First-principles data

Within r2SCAN+U shifted to the HSE06 gap, orthorhombic cesium cobalt indium fluoride (CsCoInF$_6$) (space group No. 74) is found to have an onset of direct absorption at 1 per μm of 4.81 eV, a calculated onset above band gap of 1.09 eV, an onset of direct absorption at 10 per μm of 6.97 eV, a direct absorption at 589 nm of 0.00 per μm and an efficiency of an ideal solar cell 0.5 μm thick by direct absorption of 0.0 %.

orthorhombic sodium mercury rhenium oxide (NaHgReO$_4$) (space group No. 63) was studied in HSE06 hybrid DFT, where its calculated band gap equals 3.4 eV.

Within r2SCAN meta-GGA, cubic intermetallic PdAg$_2$Bi (space group No. 216) is found to have a plasma frequency of 5.20 eV, a rms Fermi velocity of 8.68 ×10⁵ m/s and a resistivity times mean free path of 16.5 ×10⁻¹⁶ Ω m².

monoclinic iron palladium arsenide (Fe$_3$PdAs$_8$) (space group No. 10) was studied in r2SCAN meta-GGA, where its states at the Fermi level equals 0.22 per eV per atom.

Within r2SCAN meta-GGA, triclinic intermetallic Ag$_5$Al$_2$ (space group No. 2) is found to have a reflectance (450 nm) of 64 %, a reflectance (550 nm) of 65 %, a reflectance (633 nm) of 69 % and a reflectance (650 nm) of 70 %.

Within r2SCAN meta-GGA, rhombohedral cesium lithium silver fluoride (Cs$_2$LiAg$_3$F$_{12}$) (space group No. 148) is found to have a nearest neighbours (Ag–F) of 1.92 Å, a nearest neighbours (Li–F) of 2.03 Å and a nearest neighbours (Cs–F) of 3.03 Å.

orthorhombic zirconium rhodium silicide (Zr$_2$RhSi) (space group No. 38) was studied in r2SCAN meta-GGA, where its electrons per atom (filled shells, Zr 4d) equals 3.0, its band centre from the Fermi level (filled shells, Zr 4d) equals -2.37 eV, its electrons per atom (filled shells, Rh 4d) equals 8.3, its band centre from the Fermi level (filled shells, Rh 4d) equals -3.23 eV, its electrons per atom (filled shells, Si 3p) equals 3.1 and its band centre from the Fermi level (filled shells, Si 3p) equals -3.19 eV.

Within r2SCAN+rVV10, monoclinic thallium lanthanum manganese sulfide (Tl$_3$La$_2$MnS$_6$) (space group No. 12) is found to have a quadrupole coupling size (Mn) of 12.3 MHz and a highest NQR line (Mn) of 3.61 MHz.

CsZnGaBr4 (space group P21/m) was studied in r2SCAN meta-GGA, where its r2SCAN gap without the coupling equals 3.51 eV.

orthorhombic intermetallic TiZnGaAl (space group No. 47) was studied in r2SCAN meta-GGA, where its states at the Fermi level per eV per atom of its element (Ti 3d) equals 0.76, its states at the Fermi level per eV per atom of its element (Zn 3d) equals 0.011, its states at the Fermi level per eV per atom of its element (Ga 4s) equals 0.009, its states at the Fermi level per eV per atom of its element (Ga 4p) equals 0.12 and its states at the Fermi level per eV per atom of its element (Al 3p) equals 0.11.

tetragonal Ni$_2$PrB$_2$C (space group No. 139) was studied in r2SCAN meta-GGA, where its quadrupole coupling size (B) equals 1.20 MHz, its highest NQR line (B) equals 0.601 MHz, its field gradient Vzz (C) equals -2.15 ×10²¹ V/m² and its field gradient's asymmetry (C) equals 0.00.

trigonal intermetallic BaLaMg$_2$Sn$_2$ (space group No. 164) was studied in r2SCAN meta-GGA, where its resistivity times mean free path along worst axis equals 95.2 ×10⁻¹⁶ Ω m².